Simulation summary

KNaNiF4 (Fmm2) was studied in GGA-PBE, where its largest Ni–ligand distance in the first coordination shell equals 2.058 Å.
Within GGA-PBE, Co3NiSi8 (Pmmm) (+1.5% uniaxial strain along [100]) is found to have a largest Ni–ligand distance in the first coordination shell of 2.356 Å and a ⟨ε_⊥⟩ of -0.468 %.
Within GGA-PBE, Ni2Cu3Al (Pm) (+2.4% biaxial strain in the (001) plane) is found to have a largest Ni–ligand distance in the first coordination shell of 2.689 Å and a lattice strain perpendicular to the (001) planes of -1.687 %.
MgNiZn (Imma) (at 9 GPa) was studied in GGA-PBEsol, where its largest Ni–ligand distance in the first coordination shell equals 2.835 Å and its relative change in volume ΔV/V_0 equals -6.857 %.
Within DFT-LDA, CuCoPtNi (Pmmm) (+1.5% biaxial strain in the (100) plane) is found to have a largest Ni–ligand distance in the first coordination shell of 2.586 Å and a lattice strain perpendicular to the (100) planes of -1.852 %.
Ni2InSb (Pmn21) (+0.75% uniaxial strain along [010]) was studied in GGA-PBE, where its largest Ni–ligand distance in the first coordination shell equals 2.973 Å.
CoNiGeSi (P2_1) (-1.6% biaxial strain in the (001) plane) was studied in GGA-PBE, where its largest Ni–ligand distance in the first coordination shell equals 2.952 Å and its lattice strain perpendicular to the (001) planes equals 1.894 %.
PdNi6In5 (Imm2) (+2% biaxial strain in the (001) plane) was studied in GGA-PBEsol, where its largest Ni–ligand distance in the first coordination shell equals 2.759 Å and its lattice strain perpendicular to the (001) planes equals -1.782 %.
Within GGA-PBEsol, Ti2WNiSi4 (Pm) (-2% biaxial strain in the (100) plane) is found to have a largest Ni–ligand distance in the first coordination shell of 2.955 Å and a lattice strain perpendicular to the (100) planes of 2.725 %.
Ni3Au2Cd3 (Pmmm) (+0.8% biaxial strain in the (001) plane) was studied in GGA-PBE, where its largest Ni–ligand distance in the first coordination shell equals 2.941 Å and its lattice strain perpendicular to the (001) planes equals -0.974 %.
Ni3Sn4 (C2/m) (-0.5% biaxial strain in the (001) plane) was studied in GGA-PBEsol, where its largest Ni–ligand distance in the first coordination shell equals 2.728 Å and its lattice strain perpendicular to the (001) planes equals 0.448 %.
Within GGA-PBE, PdNi3Ge4 (Pm) (at 6 GPa) is found to have a largest Ni–ligand distance in the first coordination shell of 2.852 Å and a relative change in volume ΔV/V_0 of -4.074 %.
Pt2IrNiSi4 (Pm) (-1.5% uniaxial strain along [001]) was studied in GGA-PBE, where its largest Ni–ligand distance in the first coordination shell equals 2.885 Å and its ⟨ε_⊥⟩ equals 0.501 %.
Within GGA-PBEsol, orthorhombic TiNiSi (Pnma) (-1% biaxial strain in the (001) plane) is found to have a largest Ni–ligand distance in the first coordination shell of 2.860 Å and a lattice strain perpendicular to the (001) planes of 0.703 %.
CoNiB (Ima2) (-1% biaxial strain in the (001) plane) was studied in GGA-PBE, where its largest Ni–ligand distance in the first coordination shell equals 2.679 Å and its lattice strain perpendicular to the (001) planes equals 0.989 %.
NiPt3Si4 (Pm) (+1.2% biaxial strain in the (001) plane) was studied in GGA-PBE, where its largest Ni–ligand distance in the first coordination shell equals 2.867 Å and its lattice strain perpendicular to the (001) planes equals -1.177 %.